Stillinger-Weber (force field) gives ordered Hg0.8Zn0.2Se0.8Te0.2 in Imm2 a lowest optical phonon frequency at Γ (imaginary shown as negative) of 35.82 1/cm.